r²SCAN run on amorphous Ga-Zn oxide (Ga:Zn = 1:5), Zn atom (bonded to 3 O and 1 H; to 4 O without the defect; 1.68 Å from the defect) at an O vacancy with one H 2.1 Å away (charge -1; as H on metal; the missing O was bonded to 1 Ga and 2 Zn; the metals nearest to the vacant site are Ga at 1.4 Å, Zn at 1.7 Å, Zn at 1.7 Å, Zn at 2.9 Å and Ga at 3.2 Å) (remark: not checked against measurements; a learned potential made the glass; metals trap two of the electrons, and in HSE06 such forms are almost never as stable as charge +1; without the cell's charged background, about 0.2 eV higher per unit of positive charge; with the core hole its sign may differ) finished: Zn 1s binding energy shift in the initial-state approximation, relative to the Zn mean in the pristine film = 0.63 eV, initial-state zinc 1s core-electron binding energy minus that of the same atom without the defect = 0.81 eV
r²SCAN run on gallium zinc oxide (amorphous, 1 Ga per 1 Zn), Zn atom (bonded to 4 O; to 5 O without the defect; 2.70 Å from the defect) at an O vacancy (charge +2; the missing O was bonded to 1 Ga and 3 Zn; nearest metals Ga at 2.2 Å, Zn at 2.7 Å, Zn at 2.8 Å, Zn at 2.8 Å and Zn at 3.1 Å) (remark: not checked against measurements; a learned potential made the glass; includes a lasting rearrangement of the glass; without the cell's charged background, about 0.2 eV higher per unit of positive charge; with the core hole its sign may differ) finished: Zn 1s binding energy shift in the initial-state approximation, relative to the Zn mean in the pristine film = 0.02 eV, initial-state zinc 1s core-electron binding energy minus that of the same atom without the defect = -0.01 eV
r²SCAN run on gallium zinc oxide (amorphous, 1 Ga per 2 Zn), Zn atom (bonded to 4 O; 3.84 Å from the defect) at interstitial H (charge +1; as a hydroxyl; nearest metals Zn at 2.4 Å, Zn at 2.5 Å, Zn at 2.6 Å, Zn at 3.2 Å and Zn at 3.2 Å) (remark: not checked against measurements; a learned potential made the glass; without the cell's charged background, about 0.2 eV higher per unit of positive charge; with the core hole its sign may differ) finished: Zn 1s binding energy shift in the initial-state approximation, relative to the Zn mean in the pristine film = -0.41 eV, initial-state zinc 1s core-electron binding energy minus that of the same atom without the defect = -0.01 eV
r²SCAN run on indium zinc oxide (amorphous, 1 In per 5 Zn), Zn atom (bonded to 4 O; 2.52 Å from the defect) at interstitial H (charge -1; as a hydroxyl; nearest metals Zn at 2.5 Å, Zn at 2.5 Å, Zn at 2.5 Å, Zn at 2.6 Å and Zn at 3.1 Å) (remark: not checked against measurements; a learned potential made the glass; it may ionize in a larger cell; metals trap two of the electrons, and in HSE06 such forms are almost never as stable as charge +1; without the cell's charged background, about 0.2 eV higher per unit of positive charge; with the core hole its sign may differ) finished: Zn 1s binding energy shift in the initial-state approximation, relative to the Zn mean in the pristine film = 0.02 eV, initial-state zinc 1s core-electron binding energy minus that of the same atom without the defect = 0.08 eV
r²SCAN run on indium zinc oxide (amorphous, 1 In per 1 Zn), Zn atom (bonded to 4 O; 3.49 Å from the defect) at interstitial H (charge -1; as H on metal; nearest metals In at 1.8 Å, In at 2.7 Å, Zn at 2.9 Å, In at 2.9 Å and Zn at 3.5 Å) (remark: not checked against measurements; a learned potential made the glass; the structure isn't a minimum in HSE06; usually not the lowest form at this charge; without the cell's charged background, about 0.2 eV higher per unit of positive charge; with the core hole its sign may differ) finished: Zn 1s binding energy shift in the initial-state approximation, relative to the Zn mean in the pristine film = 0.01 eV, initial-state zinc 1s core-electron binding energy minus that of the same atom without the defect = 0.04 eV